| compound | space group | system | theory | remark | result |
|---|---|---|---|---|---|
| Sc4RuCo | I422, No. 97 | (100) surface plane, 9.4 Å film | r2SCAN+rVV10 | - | electronic DOS in a window of about ±0.2 eV centered on the Fermi energy 0.810 states/eV per atom |
| Y3CoTe | P2_1/m, No. 11 | - | HSE06 | - | electronic DOS in a window of about ±0.2 eV centered on the Fermi energy 0.490 states/eV per atom |
| Ir2CoZn | P4mm, No. 99 | (110) surface plane, 3.8 Å film | HSE06 | - | electronic DOS in a window of about ±0.2 eV centered on the Fermi energy 0.367 states/eV per atom; degree of spin polarisation around EF -41.79 %; maximum local spin moment 1.995 μB |
| VSn | I4/mmm, No. 139 | (001) surface plane, 7.4 Å film | PBEsol | doubtful | electronic DOS in a window of about ±0.2 eV centered on the Fermi energy 0.828 states/eV per atom |
| Ca3Mg2In2 | Immm, No. 71 | (010) surface plane, 10.0 Å film | BLYP | - | electronic DOS in a window of about ±0.2 eV centered on the Fermi energy 0.878 states/eV per atom |
| Np2Pt2In | P4/mbm, No. 127 | (100) surface plane, 3.8 Å film | vdW-DF2 | not the ground state | electronic DOS in a window of about ±0.2 eV centered on the Fermi energy 1.302 states/eV per atom; degree of spin polarisation around EF 52.37 %; maximum local spin moment 3.940 μB |
| Sn4SbP2 | R-3m, No. 166 | (10-11) surface plane, 10.5 Å film | optB88-vdW | - | electronic DOS in a window of about ±0.2 eV centered on the Fermi energy 0.434 states/eV per atom |
| Rh7Al3 | C2/m | - | AM05 | - | electronic DOS in a window of about ±0.2 eV centered on the Fermi energy 0.773 states/eV per atom |
| La2Ni2Zn | Immm | (100) surface, 6.5 Å film | PBEsol | - | electronic DOS in a window of about ±0.2 eV centered on the Fermi energy 0.857 states/eV per atom |
| MgAuSb | - | (110)-oriented film, about 11 Å thick (on the ordered crystal's own axes), with Zn for the outermost Mg | PBEsol | - | electronic DOS in a window of about ±0.2 eV centered on the Fermi energy 0.218 states/eV per atom |
| TiAg2 | P6/mmm, No. 191 | (10-11) surface plane, 11.1 Å film | optB86b-vdW | - | electronic DOS in a window of about ±0.2 eV centered on the Fermi energy 0.960 states/eV per atom |
| Mg2Au3Ag3 | Immm, No. 71 | - | r2SCAN+D4 | - | electronic DOS in a window of about ±0.2 eV centered on the Fermi energy 0.273 states/eV per atom |
| CoNi2Cu | P4/mmm, No. 123 | (110) surface plane, 5.2 Å film | HSE06 | doubtful: the cells may be in different spin or electronic states, so their differences needn't come from the stated change | electronic DOS in a window of about ±0.2 eV centered on the Fermi energy 0.202 states/eV per atom; degree of spin polarisation around EF 32.07 %; maximum local spin moment 2.248 μB |
| ZrAuGa | - | (11-20)-oriented film, about 9 Å thick, with Zn for the outermost Au | r²SCAN | - | electronic DOS in a window of about ±0.2 eV centered on the Fermi energy 0.596 states/eV per atom |
| Sr2Ag2In | C2/c | (100) surface, 10.3 Å film | PBEsol | - | electronic DOS in a window of about ±0.2 eV centered on the Fermi energy 0.615 states/eV per atom |
| Ca2La3Ir2 | C2/m, No. 12 | - | r²SCAN | - | electronic DOS in a window of about ±0.2 eV centered on the Fermi energy 0.757 states/eV per atom |
| Ti2Rh4Ni2B | I4/mmm, No. 139 | - | vdW-DF2 | - | electronic DOS in a window of about ±0.2 eV centered on the Fermi energy 0.648 states/eV per atom |
| HfZr2Cr2N5 | C2/m, No. 12 | (010) surface plane, 8.9 Å film | PBEsol | - | electronic DOS in a window of about ±0.2 eV centered on the Fermi energy 0.329 states/eV per atom; degree of spin polarisation around EF -32.23 %; maximum local spin moment 2.692 μB |
| Ti7Rh | Immm, No. 71 | (100) surface plane, 7.7 Å film | r²SCAN | - | electronic DOS in a window of about ±0.2 eV centered on the Fermi energy 1.286 states/eV per atom |
| V2Ru | Cmcm, No. 63 | (010) surface plane, 12.6 Å film | vdW-DF | - | electronic DOS in a window of about ±0.2 eV centered on the Fermi energy 0.919 states/eV per atom |
| Zr3N | R-3c, No. 167 | - | r²SCAN | - | electronic DOS in a window of about ±0.2 eV centered on the Fermi energy 0.758 states/eV per atom |
| BaPdZn2 | Cmcm, No. 63 | (001) surface plane, 15.1 Å film | LDA | - | electronic DOS in a window of about ±0.2 eV centered on the Fermi energy 0.523 states/eV per atom |
| NbSiSb | P4/nmm | - | TASK | - | electronic DOS in a window of about ±0.2 eV centered on the Fermi energy 0.137 states/eV per atom |
| Ti2RhSi2 | P4/mbm, No. 127 | (100) surface plane, 12.2 Å film | r2SCAN+SOC | - | electronic DOS in a window of about ±0.2 eV centered on the Fermi energy 0.527 states/eV per atom |